DFT results

crystal	space group	theory	lightness in the CIE L*a*b* color space	colour parameter a*	b* value	metric chroma C*ab
orthorhombic Bi4Zn3Ca2	Cmce, No. 64	r2SCAN+rVV10	82	-2	1	2
LaRu2Ga2B	P4/mmm	DFT (r2SCAN)	72	4	3	5
tetragonal Au4Nb	I4/mmm, No. 139	DFT (r2SCAN)	80	5	9	10
cubic MnNi2Si	Fm-3m, No. 225	DFT (r2SCAN)	71	-12	2	13